Computed values

When gaseous GaMe2(O2CH) (name: (formato)dimethylgallium) is calculated with G0W0@ωB97X-D3(BJ)//ωB97X-D3(BJ) (remark: not checked against measurements), the binding energy of occupied level 2 (counted from the highest, with levels of like energy grouped) is 11.3 eV, the binding energy of occupied level 3 (counted from the highest, with levels of like energy grouped) is 11.7 eV, the binding energy of occupied level 4 (counted from the highest, with levels of like energy grouped) is 14.1 eV, the binding energy of occupied level 5 (counted from the highest, with levels of like energy grouped) is 14.4 eV, the binding energy of occupied level 6 (counted from the highest, with levels of like energy grouped) is 15.6 eV and the binding energy of occupied level 7 (counted from the highest, with levels of like energy grouped) is 16.4 eV.

When the recoil ejection of GeHSiF3 from the surface of (100) face of Si0.5Ge0.5, 2×1 reconstructed and covered with one hydrogen per dimer atom, after gaining 3.3 HF units per square nanometer (GeHSiF3 group with 2 Ge–Ge bonds to the solid and its Ge at 3.13 Å below the outermost atom, launched as a whole along the outward normal, 1.22 nm² surface cell, T = 0 K) is calculated with r2SCAN molecular dynamics (remark: not checked against measurements), the outward kinetic energy left to the GeHSiF3 once it has escaped (estimated after a recoil of 6.279 eV) is 0.15 eV.

When Ti(CH3)Cl2 adsorbed on TiN(100) exposing both N and Ti atoms is calculated with RPBE//rev-vdW-DF2 (remark: the same calculation in rev-vdW-DF2 missed its lab check), the formation energy (against Ti(s), CH4(g), HCl(g) and H2(g)) is -2.43 eV.

We ran HSE06 on r2SCAN geometries on a Zn atom (bonded to 5 O; 3.65 Å from the defect) at interstitial H (charge -1; as H on metal; nearest metals Zn at 1.8 Å, In at 1.9 Å, In at 2.3 Å, Zn at 2.8 Å and Zn at 3.2 Å) in amorphous In-Zn oxide (In:Zn = 1:2) (remark: such values missed their lab check; a learned potential made the glass; usually not the lowest form at this charge; includes a lasting rearrangement of the glass) and found that its quadrupole coupling C_Q of ⁶⁷Zn is 16.8 MHz.

When a Pd atom occupying a Pb lattice site in Pb2ZrTiO6 [R3m] (site 3a, first coordination shell 9 × O, average site–O distance 2.77 Å) is calculated with DD-RSH-CAM (remark: a lower state may be missing; less sure for a partly filled d or f shell), the transition level above valence band (0/-1) is 2.55 eV, the transition level below conduction band (0/-1) is 1.86 eV, the transition level above valence band (-1/-2) is 3.42 eV and the transition level below conduction band (-1/-2) is 1.00 eV.

We ran PBEsol on the band of the in-plane vibration of H bonded to three Rh (the higher in wavenumber of 2 such; one mode per cell) at the reacting site before the step Br* + H* → HBr (earlier: HBr dissociates at a bond to H) on bare rhodium (111) substrate (in-plane cell area of 1.0 nm²) (remark: such values missed their lab check in r2SCAN+rVV10) and found that its harmonic wavenumber is 825 cm-1.

When Br bound to the Zr vacancy in ZrN [Fm-3m] (6 N and 4 Zr around the bromine atom) is calculated with r2SCAN (remark: not checked against measurements; the small cell strains the interstitial, raising its energy), the binding energy of interstitial Br to the vacancy (positive if they attract, without zero-point energy) is 4.54 eV and the binding energy of interstitial Br to the vacancy (positive if they attract, with zero-point energy) is 4.56 eV.

We ran optB88-vdW//rev-vdW-DF2 on SiI2OH(ads) → SiIOH(ads) + I(ads) on hexagonal MoSi2(10-11) (Si termination) (remark: not checked against measurements; the surface itself rearranges) and found that its reaction energy (each species adsorbed separately) is -0.57 eV.